Simulation summary

## anatase (TiO$_{2}$), Mn-on-Ti substitution (Mn$_\text{Ti}$), under the most favourable growth conditions for the dopant, Δμ_Mn = -4 eV and Δμ_Ti = -7.8 eV relative to the elemental phases
r2SCAN with HSE06 band edges results
remark: not checked against measurements
formation energy with Fermi level at valence band top (charge +3): -1.35 eV
formation energy with Fermi level at valence band top (charge +1): -0.17 eV
formation energy with Fermi level at valence band top (charge 0): 0.43 eV
formation energy with Fermi level at valence band top (charge -1): 3.17 eV
formation energy with Fermi level in mid gap: 0.43 eV

## B-Ta$_{2}$O$_{5}$, Mo-on-Ta substitution (Mo$_\text{Ta}$), under the most favourable growth conditions for the dopant, Δμ_Mo = -1.09 eV and Δμ_Ta = -4.25 eV relative to the elemental phases
r2SCAN with HSE06 band edges results
remark: not converged with the cell's size; not checked against measurements
formation energy with Fermi level at valence band top (charge -3): 12.50 eV

## β-SiC, Hf-on-C substitution (Hf$_\text{C}$), under the most favourable growth conditions for the dopant, Δμ_Hf = -1.65 eV and Δμ_C = -0.52 eV relative to the elemental phases
r2SCAN with HSE06 band edges results
remark: not converged with the cell's size; not checked against measurements
formation energy with Fermi level at valence band top (charge +2): 7.06 eV
formation energy with Fermi level at valence band top (charge +1): 8.71 eV
formation energy with Fermi level at valence band top (charge 0): 10.53 eV
formation energy with Fermi level in mid gap: 9.28 eV

## ZrHfO$_{4}$ in P$\bar{1}$, #2, S-on-O substitution (S$_\text{O}$), at the 2i position of the ordered alloy, a site surrounded by 1 Hf, 2 Zr and 1 O atoms at 2.20 Å on average, under growth where the defect forms most readily, with S and O chemical potentials of -0.11 and -2.95 eV relative to their elemental values
r2SCAN with HSE06 band edges results
remark: an unsure finite-size correction; not checked against measurements
formation energy with Fermi level at valence band top (charge +6): -6.78 eV
formation energy with Fermi level at valence band top (charge +5): -5.17 eV
formation energy with Fermi level at valence band top (charge +4): -4.60 eV

## GeSi$_{3}$ in P$\bar{4}$m2, #115, Mo-on-Si substitution (Mo$_\text{Si}$), ordered alloy, Wyckoff position 1c coordinated by 4 Si atoms at 2.36 Å on average, in the growth limit that minimizes the defect formation energy, with Mo and Si chemical potentials of -1.41 and 0 eV referenced to the pure elements
r2SCAN with HSE06 band edges results
remark: the defect may not keep this charge in a larger cell; not checked against measurements
formation energy with Fermi level at valence band top (charge -2): 6.27 eV

## GaAs, K-on-Ga substitution (K$_\text{Ga}$), μ$_{i}$ = μ$_{i}$(pure element) for every species
hybrid DFT (HSE06) results
remark: not converged with the cell's size; not checked against measurements
formation energy with Fermi level at valence band top (charge 0): 3.83 eV

## tetragonal SnO, Zn in an interstitial position (Zn$_\text{i}$), at the chemical-potential limit giving the lowest formation energy, Δμ(Zn) = -0.41 eV (elemental reference)
r2SCAN+rVV10 with HSE06 band edges + a hydrogenic model with r2SCAN's band mass results
remark: an unsure finite-size correction; a lower state may be missing; not checked against measurements
formation energy with Fermi level at valence band top (charge +1): 2.69 eV
formation energy with Fermi level at valence band top (charge 0): 2.95 eV

## Al7BN8 in Cm, Mo on B's site, an ordered alloy, with the pure elements as reservoirs
hybrid DFT (HSE06) results
remark: a hybrid suits this metal reservoir poorly; not checked against measurements
formation energy with Fermi level at valence band top (charge -1): 5.88 eV
formation energy with Fermi level at valence band top (charge -3): 15.79 eV

## AlIn$_{3}$As$_{4}$ in P$\bar{4}$3m, #215, Sn-on-Al substitution (Sn$_\text{Al}$), ordered alloy, at the chemical-potential limit that minimizes the defect formation energy, μ_Sn = -0.18 eV and μ_Al = -1.22 eV referenced to the elements
r2SCAN+rVV10 with HSE06 band edges + a hydrogenic model with r2SCAN's band mass results
remark: not checked against measurements
formation energy with Fermi level at valence band top (charge 0): 0.35 eV

## alpha-Al$_{2}$O$_{3}$ in R$\bar{3}$c, #167, Ba-on-Al substitution (Ba$_\text{Al}$), under the most favourable growth conditions for the dopant, Δμ_Ba = -5.92 eV and Δμ_Al = -6.62 eV relative to the elemental phases
r2SCAN with HSE06 band edges + a polaron self-interaction correction results
remark: not converged with the cell's size; not checked against measurements
formation energy with Fermi level at valence band top (charge 0): 8.41 eV

## C-type Y$_{2}$O$_{3}$, Si-on-O substitution (Si$_\text{O}$), under the most favourable growth conditions for the dopant, Δμ_Si = -0.2 eV and Δμ_O = -5.38 eV relative to the elemental phases
r2SCAN with HSE06 band edges results
remark: an unsure finite-size correction; not checked against measurements
formation energy with Fermi level at valence band top (charge +6): -14.15 eV
formation energy with Fermi level at valence band top (charge +5): -12.17 eV
formation energy with Fermi level at valence band top (charge +4): -10.09 eV
formation energy with Fermi level in mid gap: 1.22 eV

## 3R-InSe, Na in an interstitial position (Na$_\text{i}$), at the chemical-potential limit giving the lowest formation energy, Δμ(Na) = -1.44 eV (elemental reference)
r2SCAN+rVV10 with HSE06 band edges results
remark: a lower state may be missing; not checked against measurements
formation energy with Fermi level at valence band top (charge +1): -0.53 eV
formation energy with Fermi level in mid gap: 0.05 eV

## ordered inverse spinel SnZn$_{2}$O$_{4}$ in P4$_{1}$22, #91, Pb-on-Sn substitution (Pb$_\text{Sn}$), under the most favourable growth conditions for the dopant, Δμ_Pb = -1.48 eV and Δμ_Sn = -3.41 eV relative to the elemental phases
r2SCAN with HSE06 band edges results
remark: not converged with the cell's size; not checked against measurements
formation energy with Fermi level at valence band top (charge -1): 4.42 eV

## In$_{4}$AsP$_{3}$ in P$\bar{4}$3m, #215, Sb-on-P substitution (Sb$_\text{P}$), ordered alloy, at the chemical-potential limit that minimizes the defect formation energy, μ_Sb = -0.41 eV and μ_P = -0.7 eV referenced to the elements
r2SCAN+rVV10 with HSE06 band edges results
remark: not checked against measurements
formation energy with Fermi level at valence band top (charge 0): 0.28 eV
formation energy with Fermi level in mid gap: 0.28 eV

## cubic BAs, Hf-on-B substitution (Hf$_\text{B}$), under the most favourable growth conditions for the dopant, Δμ_Hf = -2.72 eV and Δμ_B = -0.24 eV relative to the elemental phases
r2SCAN with HSE06 band edges results
remark: the defect may not keep this charge in a larger cell; not checked against measurements
formation energy with Fermi level at valence band top (charge +2): 6.07 eV

## GaN, K-on-Ga substitution (K$_\text{Ga}$), under the most favourable growth conditions for the dopant, Δμ_K = -0.18 eV and Δμ_Ga = -0.27 eV relative to the elemental phases
r2SCAN with HSE06 band edges + a polaron self-interaction correction results
remark: not converged with the cell's size; not checked against measurements
formation energy with Fermi level at valence band top (charge -1): 7.94 eV
formation energy with Fermi level in mid gap: 6.33 eV

## beta-Ga$_{2}$O$_{3}$, P-on-O substitution (P$_\text{O}$), Wyckoff 4i, first shell of 3 Ga, mean neighbour distance 1.87 Å, at the chemical-potential limit most favourable to the defect (P: -0.64 eV, O: -3.21 eV, zero = pure element)
r2SCAN with HSE06 band edges results
remark: an unsure finite-size correction; not checked against measurements
formation energy with Fermi level at valence band top (charge +5): -7.23 eV
formation energy with Fermi level at valence band top (charge +4): -4.81 eV
formation energy with Fermi level at valence band top (charge +3): -3.05 eV

## AlSb in F-43m, F on Sb's site, in the growth that favours it most, with chemical potentials relative to the elements of -5.22 eV for F and -0.48 eV for Sb
r2SCAN+rVV10 with HSE06 band edges results
remark: not checked against measurements
formation energy with Fermi level at valence band top (charge +2): 2.48 eV
formation energy with Fermi level at valence band top (charge +1): 2.94 eV
formation energy with Fermi level at valence band top (charge 0): 3.18 eV
formation energy with Fermi level at valence band top (charge -1): 4.40 eV
formation energy with Fermi level at valence band top (charge -2): 5.46 eV
formation energy with Fermi level in mid gap: 3.18 eV

## Si, O in an interstitial position (O$_\text{i}$), at the chemical-potential limit giving the lowest formation energy, Δμ(O) = -4.53 eV (elemental reference)
r2SCAN with HSE06 band edges results
remark: a lower state may be missing; not checked against measurements
formation energy with Fermi level at valence band top (charge 0): 1.89 eV
formation energy with Fermi level in mid gap: 1.89 eV

## AlAs, Mo in an interstitial position (Mo$_\text{i}$), at the chemical-potential limit giving the lowest formation energy, Δμ(Mo) = -0.12 eV (elemental reference)
r2SCAN with HSE06 band edges results
remark: a lower state may be missing; the defect may not keep this charge in a larger cell; not checked against measurements
formation energy with Fermi level at valence band top (charge -1): 5.82 eV

## 2H-MoS$_{2}$, Fe-on-Mo substitution (Fe$_\text{Mo}$), under the most favourable growth conditions for the dopant, Δμ_Fe = -0.44 eV and Δμ_Mo = -1.72 eV relative to the elemental phases
r2SCAN+rVV10 with HSE06 band edges results
remark: a lower state may be missing; the defect may not keep this charge in a larger cell; not checked against measurements
formation energy with Fermi level at valence band top (charge +2): 2.35 eV

## rhombohedral GeTe, Au in an interstitial position (Au$_\text{i}$), μ_Au − μ_Au(elemental) = 0 eV
r2SCAN+rVV10 with HSE06 band edges + a hydrogenic model with r2SCAN's band mass results
remark: a lower state may be missing; not checked against measurements
formation energy with Fermi level at valence band top (charge 0): 1.71 eV

## As$_{2}$Se$_{3}$ in C2/m, #12, F-on-Se substitution (F$_\text{Se}$), Wyckoff 4i, first shell of 3 As, mean neighbour distance 2.64 Å, at the chemical-potential limit most favourable to the defect (F: -3.07 eV, Se: -0.2 eV, zero = pure element)
r2SCAN+rVV10 with HSE06 band edges results
remark: not checked against measurements
formation energy with Fermi level at valence band top (charge +1): 0.19 eV
formation energy with Fermi level at valence band top (charge 0): 1.13 eV
formation energy with Fermi level at valence band top (charge -1): 1.39 eV
formation energy with Fermi level in mid gap: 0.72 eV

## anosovite-type Ta$_{3}$N$_{5}$, B in an interstitial position (B$_\text{i}$), μ_B − μ_B(elemental) = -1.73 eV
r2SCAN with HSE06 band edges + a hydrogenic model with r2SCAN's band mass results
remark: a lower state may be missing; not checked against measurements
formation energy with Fermi level at valence band top (charge +2): -1.17 eV
formation energy with Fermi level at valence band top (charge +1): 1.09 eV
formation energy with Fermi level at valence band top (charge 0): 3.36 eV